monoclinic HfO₂, Sn–O complex (Sn_Hf–Oᵢ), charge +1, spin 1/2, about C1 symmetry, nucleus: O with 1 O at 1.37 Å and 2 Hf at 2.16 to 2.55 Å, part of the defect and with the most spin by DD-PBE0 on HSE06 geometries => isotropic part of the ¹⁷O hyperfine tensor -43.9 MHz, ¹⁷O anisotropic HFCC A_aniso (A∥ = A_iso + 2A_aniso) -100 MHz, local spin population from Voronoi analysis 0.540 electrons
alpha-Al₂O₃ (space group R-3c), Y–vacancy complex (YAl–VAl), charge 0, spin 1/2, about C1 symmetry, nucleus: O with 4 Al at 1.84 to 2.01 Å, 2.51 Å from the atom with the most spin by HSE06 (remark: a lower, rearranged state exists) => isotropic part of the ¹⁷O hyperfine tensor -14.2 MHz, ¹⁷O anisotropic HFCC A_aniso (A∥ = A_iso + 2A_aniso) -15.9 MHz, ¹⁷O quadrupolar coupling constant CQ 1.02 MHz, EFG asymmetry parameter η 0.78, local spin population from Voronoi analysis 0.088 electrons, local s-channel spin population (PAW-sphere projection) 0.002 electrons
monoclinic ZrO₂ (space group P2₁/c), Nb–vacancy complex (NbZr–VO), charge +2, spin 1/2, on the O site with 3 Zr at a mean 2.09 Å, about C1 symmetry, nucleus: O with 1 Nb at 2.00 Å and 3 Zr at 2.19 to 2.32 Å, 2.0 Å from the atom with the most spin by DD-PBE0 on HSE06 geometries => isotropic part of the ¹⁷O hyperfine tensor -5.18 MHz, ¹⁷O anisotropic HFCC A_aniso (A∥ = A_iso + 2A_aniso) -4.71 MHz, ¹⁷O quadrupolar coupling constant CQ 1.42 MHz, local spin population from Voronoi analysis 0.029 electrons
α-quartz SiO₂ (space group P3₂21), N–Zr complex (NO–ZrSi), charge +2, spin 1/2, about C1 symmetry, nucleus: O with 2 Si at 1.58 to 1.61 Å, 3.45 Å from the atom with the most spin by DD-PBE0 on HSE06 geometries => isotropic part of the ¹⁷O hyperfine tensor -2.05 MHz, ¹⁷O anisotropic HFCC A_aniso (A∥ = A_iso + 2A_aniso) -2.01 MHz, ¹⁷O quadrupolar coupling constant CQ -5.33 MHz, local spin population from Voronoi analysis 0.009 electrons
rutile GeO2 (space group P42/mnm), Au on Ge's site, charge 0, spin 1/2, about C2h symmetry, nucleus: O with 3 Ge at 1.88 to 1.90 Å, 4.34 Å from the atom with the most spin, mean of 2 alike by DD-PBE0 on HSE06 geometries => isotropic part of the ¹⁷O hyperfine tensor -5.46 MHz, ¹⁷O anisotropic HFCC A_aniso (A∥ = A_iso + 2A_aniso) -0.90 MHz, ¹⁷O quadrupolar coupling constant CQ 8.08 MHz, local spin population from Voronoi analysis 0.005 electrons
HfZrO₄ (space group Pc), Al–Ga complex (AlHf–GaHf), polar orthorhombic phase, Hf and Zr in alternate (001) planes, charge -1, spin 1/2, about C1 symmetry, nucleus: O with 1 Al at 2.04 Å, 1 Hf at 2.05 Å, 1 Zr at 2.18 Å and 1 O at 2.23 Å, 2.23 Å from the atom with the most spin by PBEsol on HSE06 geometries (remark: this charge is never the stable one) => isotropic part of the ¹⁷O hyperfine tensor -50.1 MHz, ¹⁷O anisotropic HFCC A_aniso (A∥ = A_iso + 2A_aniso) -45.4 MHz, ¹⁷O quadrupolar coupling constant CQ -3.61 MHz, local spin population from Voronoi analysis 0.289 electrons
cubic Y2O3 (space group Ia-3), Zn on Y's site, charge +1, spin 1, on the Y site with 6 O at a mean 2.28 Å, about C2 symmetry, nucleus: O with 1 Zn at 2.00 Å and 3 Y at 2.29 to 2.33 Å, 3.02 Å from the atom with the most spin, mean of 2 alike by PBEsol on HSE06 geometries (remark: a lower, rearranged state exists) => isotropic part of the ¹⁷O hyperfine tensor -0.78 MHz, ¹⁷O anisotropic HFCC A_aniso (A∥ = A_iso + 2A_aniso) -2.75 MHz, ¹⁷O quadrupolar coupling constant CQ -2.87 MHz, local spin population from Voronoi analysis 0.041 electrons
MgO, F–vacancy complex (FO–VMg), charge +1, spin 1, about Cs symmetry, nucleus: O with 6 Mg at 2.06 to 2.14 Å, 2.94 Å from the atom with the most spin, mean of 3 alike by DD-PBE0 on HSE06 geometries (remark: HSE06, which gave the structure, may spread the hole too far) => isotropic part of the ¹⁷O hyperfine tensor -1.23 MHz, ¹⁷O anisotropic HFCC A_aniso (A∥ = A_iso + 2A_aniso) -2.25 MHz, ¹⁷O quadrupolar coupling constant CQ -0.70 MHz, local spin population from Voronoi analysis 0.023 electrons
β-Ga₂O₃, S-on-O substitution (SO), charge +1, spin 1/2, on the O site with 3 Ga at a mean 1.91 Å, about C1 symmetry, nucleus: O with 3 Ga at 1.87 to 2.06 Å, 2.54 Å from the atom with the most spin by PBEsol on HSE06 geometries (remark: this charge is never the stable one) => isotropic part of the ¹⁷O hyperfine tensor -53.9 MHz, ¹⁷O anisotropic HFCC A_aniso (A∥ = A_iso + 2A_aniso) -38.8 MHz, ¹⁷O quadrupolar coupling constant CQ 3.52 MHz, local spin population from Voronoi analysis 0.249 electrons